optB88-vdW predicts that Y<sub>6</sub>ScInN<sub>8</sub> in #10 ((001) biaxial strain, ε<sub>∥</sub> = +1%, ε<sub>⊥</sub> = 0) has a harmonic average of the effective mass of holes over crystal directions of 0.442 m_0, a total energy per atom referenced to zero strain of 3.626 meV atom⁻¹ and an average in-plane normal stress (+ tensile, − compressive) of 3.994 GPa.